Simulation summary

HISS run on C15 TaV2 (Fd-3m), +1.6% biaxial strain in the (111) plane finished: electronic density of states near the Fermi level (within about 0.2 eV) = 0.884 states/eV per atom, E_strain = 0.651 meV atom⁻¹, average in-plane stress (tensile positive) = 1.814 GPa
DFT-LDA run on L10 TaIr finished: electronic density of states near the Fermi level (within about 0.2 eV) = 0.734 states/eV per atom, average Fermi velocity = 6.402 10⁵ m/s
DFT (PBEsol) run on Ca4AuCu (I422), -2% biaxial strain in the (001) plane finished: electronic density of states near the Fermi level (within about 0.2 eV) = 0.719 states/eV per atom, E_strain = 5.432 meV atom⁻¹, average in-plane stress (tensile positive) = -1.585 GPa
DFT-LDA run on WRuNi2 (No. 119) finished: electronic density of states near the Fermi level (within about 0.2 eV) = 0.885 states/eV per atom, average Fermi velocity = 2.819 10⁵ m/s
r2SCAN+SOC run on HfAu4 (I4/m), -0.5% uniaxial strain along [001] finished: electronic density of states near the Fermi level (within about 0.2 eV) = 0.240 states/eV per atom, E_strain = 0.048 meV atom⁻¹, σ (uniaxial, tension positive) = -0.165 GPa
DFT (PBEsol) run on VCrIr3Co3 (P-6m2) finished: electronic density of states near the Fermi level (within about 0.2 eV) = 0.829 states/eV per atom, spin polarization near the Fermi level = 1.19 %, max. atomic spin moment m_s = 0.433 Bohr magnetons
DFT (PBEsol) run on RhPd (No. 141) finished: electronic density of states near the Fermi level (within about 0.2 eV) = 1.694 states/eV per atom, average Fermi velocity = 3.056 10⁵ m/s
DFT (PBEsol) run on CsReCl6 (No. 148) finished: electronic density of states near the Fermi level (within about 0.2 eV) = 0.602 states/eV per atom, spin polarization near the Fermi level = 99.98 %, Voigt–Reuss–Hill shear modulus = 4.72 GPa, Hill Young's modulus E_H = 12.33 GPa, elastic stiffness constant C11 = 17.21 GPa, elastic stiffness constant C12 = 7.66 GPa
DFT (PBEsol) run on CaPt3Cu2 (No. 191) (remark: doubtful) finished: electronic density of states near the Fermi level (within about 0.2 eV) = 0.566 states/eV per atom
HISS run on InGe2 (No. 12) (remark: doubtful) finished: electronic density of states near the Fermi level (within about 0.2 eV) = 0.380 states/eV per atom, average Fermi velocity = 13.31 10⁵ m/s
DFT (PBEsol) run on TaTiGe2 (P2/m) finished: electronic density of states near the Fermi level (within about 0.2 eV) = 0.506 states/eV per atom, average Fermi velocity = 4.818 10⁵ m/s, Voigt–Reuss–Hill shear modulus = 68.41 GPa, Hill Young's modulus E_H = 178.3 GPa, isotropically averaged Drude plasma energy = 5.237 eV, (ρλ)_avg over directions = 11.23 10⁻¹⁶ Ω m²
DFT (PBEsol) run on Ta5W3 (No. 123) finished: electronic density of states near the Fermi level (within about 0.2 eV) = 0.879 states/eV per atom
AM05 run on Hf2WIn (No. 123) finished: electronic density of states near the Fermi level (within about 0.2 eV) = 0.505 states/eV per atom, average Fermi velocity = 4.738 10⁵ m/s, Voigt–Reuss–Hill shear modulus = 67.20 GPa, Hill Young's modulus E_H = 174.1 GPa, elastic stiffness constant C11 = 231.3 GPa, elastic stiffness constant C12 = 113.2 GPa
hybrid DFT (HSE06) run on CdHfAs2 (No. 166) finished: electronic density of states near the Fermi level (within about 0.2 eV) = 0.139 states/eV per atom
hybrid DFT (HSE06) run on Sr3MgAg2 (No. 123) finished: electronic density of states near the Fermi level (within about 0.2 eV) = 0.786 states/eV per atom
DFT-LDA run on WMoRuPt (No. 47) finished: electronic density of states near the Fermi level (within about 0.2 eV) = 0.564 states/eV per atom, average Fermi velocity = 5.900 10⁵ m/s
r2SCAN+rVV10 run on Ta2Co3Cu (No. 166) finished: electronic density of states near the Fermi level (within about 0.2 eV) = 0.886 states/eV per atom
r2SCAN+SOC run on La2Rh3Ge (No. 166) finished: electronic density of states near the Fermi level (within about 0.2 eV) = 0.474 states/eV per atom
HLE17 run on InCrO2 (No. 166) finished: electronic density of states near the Fermi level (within about 0.2 eV) = 0.074 states/eV per atom, max. atomic spin moment m_s = 3.062 Bohr magnetons
DFT (r2SCAN) run on Sc2SeI4 (I4/mmm), on the lattice of Tl2SeI4 finished: electronic density of states near the Fermi level (within about 0.2 eV) = 2.932 states/eV per atom
rev-vdW-DF2 run on PdCuZn2 (No. 123) finished: electronic density of states near the Fermi level (within about 0.2 eV) = 0.370 states/eV per atom, average Fermi velocity = 7.786 10⁵ m/s
hybrid DFT (HSE06) run on Rh3AsP (I212121), +2.4% biaxial strain in the (100) plane finished: electronic density of states near the Fermi level (within about 0.2 eV) = 0.334 states/eV per atom, E_strain = 16.87 meV atom⁻¹, average in-plane stress (tensile positive) = 7.511 GPa
DFT (PBEsol) run on RuPd5 (No. 189) (remark: doubtful: two programs disagree under PBEsol) finished: electronic density of states near the Fermi level (within about 0.2 eV) = 1.870 states/eV per atom
vdW-DF2 run on MnPd (No. 65) (remark: not the ground state) finished: electronic density of states near the Fermi level (within about 0.2 eV) = 0.556 states/eV per atom, spin polarization near the Fermi level = -37.35 %, max. atomic spin moment m_s = 3.691 Bohr magnetons [experiment: MnPd (P4/mmm): ordered moment = 4.4 μB (for Mn, neutron diffraction)]